Task: estimate the r2SCAN+rVV10 result for the (2 2 1) face of CsCl-type SrTe (Pm3̄m) (remark: perhaps lowered by a distortion).
Answer: surface formation energy 0.5 J/m^2

Q: What does r2SCAN+rVV10 give for Nb3Rh (Pm-3n)?
A: The net spin moment is 0.0 μ_B/atom.

Q: What does HSE give for Y₃ONS₂ (C2/m)?
A: The calculated bandgap is 3.3 eV.

Task: estimate the r²SCAN result for the (1 0 3) face of CaSc₂Au₃ (P4/mmm).
Answer: WF 3.4 eV

Q: What does r2SCAN+rVV10 give for the (10-1) surface of Th3RuTe2 (C2/m)?
A: The WF is 3.4 eV.

Task: estimate the r2SCAN+rVV10 result for 3R-MoSe₂.
Answer: mass per unit volume 6.79 g/cm³, decomposition energy (negative if stable) -238 meV per atom and energy of cohesion 4.53 eV atom⁻¹
In experiments on MoSe2 (P63/mmc), the density is 6.9 g/cm³ and the cohesive energy is 4.55 eV per atom (heats of formation).

Q: What does r²SCAN give for Sc₆GeTe₅ (C2/m)?
A: The shear modulus of elasticity is 38 GPa and the Young's modulus E is 95 GPa.

Q: What does r2SCAN+rVV10, against HSE06's band edges give for interstitial gallium (Gaᵢ) in Mg₄Se₃S (R3m)?
A: The depth of the deepest CTL from the closest band edge is 1.05 eV.

Q: What does r²SCAN give for the (1 0 1̄) face of Sc₆O₅ (C2/m) (remark: on (10−1), next to Sc)?
A: The ΔE‡_diss(CH₄*, r²SCAN) is 1.20 eV, the dissociative adsorption barrier of gas-phase CH₄ (r2SCAN) is 1.027 eV, the r2SCAN energy of CH₄ fragments coadsorbed on neighboring sites is -0.60 eV and the r2SCAN saddle-point energy for CH₄ dissociation is 1.03 eV.

Task: estimate the r²SCAN result for Rb₃Ca₂F₇ (I4/mmm).
Answer: mass per unit volume 3.46 g/cm³, decomposition energy (negative if stable) 4 meV per atom and energy of cohesion 4.62 eV atom⁻¹

Task: estimate the r²SCAN result for Be₇ZnSn₈Sb₁₆ (I4̄).
Answer: bulk modulus B 51 GPa

Q: What does HSE give for Hg₂Cd₂ZnTe₅ (C2)?
A: The calculated Eg (direct) is 0.94 eV and the calculated SOC-corrected band gap is 0.64 eV.

Q: What does r²SCAN give for PrNi₃Ge₂ (C2/m)?
A: The mass per unit volume is 8.21 g/cm³, the decomposition energy (negative if stable) is 15 meV per atom and the DOS at the Fermi level is 0.51 per eV per atom.

Q: What does r²SCAN give for Ti₄RuHg (P4/mmm)?
A: The average volume per atom is 17 Å^3/atom.

Q: What does r²SCAN give for Fe₂Ga (Pnma)?
A: The formation energy of the most stable exchange antisite pair is 0.66 eV.

Task: estimate the r2SCAN+D4 result for NdTe5 (Pnma).
Answer: shear modulus of elasticity 15 GPa and Young's modulus E 38 GPa

Q: What does GGA-PBEsol give for the (011̄2) face of Ta₂V₃Mn (R3̄m) (no spin)?
A: The surface formation energy is 3.5 J/m^2.

Q: What does the study of a defect in HSE06 (with r2SCAN+rVV10's lattice and size correction) give for interstitial hydrogen (Hᵢ) in Cd₂Sn₂Sb₃As (C2)?
A: The formation energy of interstitial H⁺ at the valence band maximum (HSE06, relative to H₂ gas) is 1.09 eV.

Q: What does HSE give for Ta₉O₂₁(PO₄) (I4̄)?
A: The calculated Eg (direct) is 4.46 eV and the calculated SOC-corrected band gap is 4.36 eV.

Task: estimate the r2SCAN+U result for PbMnTeO₆ (P312).
Answer: calculated Eg (direct) 2.13 eV and calculated SOC-corrected band gap 1.65 eV

Q: What does r2SCAN+rVV10 give for TlHP₂O₇ (P2₁/c)?
A: The bulk modulus B is 55 GPa.

Q: What does RPBE give for the (0 0 1) face of In₂SbSe (P4/mmm)?
A: The surface formation energy is 0.2 J/m^2.

Task: estimate the r2SCAN+rVV10, harmonic result for Mg₃HgTe₄ (P4̄3m).
Answer: lowest Γ-point optical phonon frequency (r2SCAN, negative if imaginary) 31 cm-1, highest zone-centre mode frequency from r²SCAN, neglecting LO–TO splitting 271 cm-1, lowest cell-doubling phonon frequency (r2SCAN, negative if imaginary) 24 cm-1, largest imaginary phonon frequency (r2SCAN, given as negative, 0 if none) 0 cm-1, maximum phonon frequency (r2SCAN) 285 cm-1 and r²SCAN mean phonon frequency 141 cm-1

Task: estimate the r²SCAN result for TiNb₂Mo (F4̄3m).
Answer: net spin moment 0.0 μ_B/atom

Task: estimate the r²SCAN result for the (10-11) surface of HoY3 (P63/mmc).
Answer: surface formation energy 1.1 J/m^2

Q: What does r2SCANh give for CaMg12Zn23O36 (Cm)?
A: The calculated bandgap is 3.0 eV.

Q: What does r²SCAN give for Fe₄Ni (R3̄m)?
A: The formation enthalpy is 0.0 eV atom⁻¹.

Task: estimate the r²SCAN result for Fe₃Rh₃Sn₂ (Pmmm).
Answer: average vacancy-set energy 0.70 eV

Q: What does r2SCAN+rVV10 give for Sr₂MnAs₂ (Ibam)?
A: The mass per unit volume is 4.69 g/cm³, the decomposition energy (negative if stable) is -42 meV per atom and the energy of cohesion is 3.88 eV atom⁻¹.

Task: estimate the r²SCAN result for the (101̄0) face of SmMgPt (P6̄2m).
Answer: surface formation energy 1.2 J/m^2

Task: estimate the r²SCAN result for Ti₈O (P3̄m1).
Answer: mass per unit volume 4.68 g/cm³, decomposition energy (negative if stable) 14 meV per atom, energy of cohesion 5.14 eV atom⁻¹ and DOS at the Fermi level 0.64 per eV per atom

Task: estimate the r2SCAN+rVV10 result for SbAsSe₃ (P2₁/c).
Answer: shear modulus of elasticity 14 GPa and Young's modulus E 34 GPa